Simulation summary

DFT (r2SCAN) gives Gaᵢ migration in MoSi₂ (moly disilicide) (#139) (remark: not checked against measurements; may not be converged with the cell's size) a highest saddle-point energy along the Ga diffusion path relative to bulk Ga of 5.92 eV.

RPBE on r2SCAN geometries gives Rhᵢ migration in TiB₂ (titanium diboride) (#191) (remark: not checked against measurements; may not be converged with the cell's size) a highest saddle-point energy along the Rh diffusion path relative to bulk Rh of 10.04 eV.